The reaction Nb-O + H2O → Nb-OH + H-O of one molecule with one Nb-O bond in Nb2O5 (amorphous) (at the saddle point for breaking a typical 2 Å bond between the Nb under attack (6 O neighbors) and the leaving O (2 Nb neighbors, bond angle 163°)) was studied in r2SCAN+rVV10 (remark: a learned potential made the glass; other bonds change too; the attacked bond doesn't fully break), where its QTAIM charge of the attacked Nb center equals 2.86 e, its q_Bader(leaving O) equals -1.27 e, its Bader charge of the molecule-derived O equals -1.26 e and its net Bader charge on the transferring H equals 0.65 e.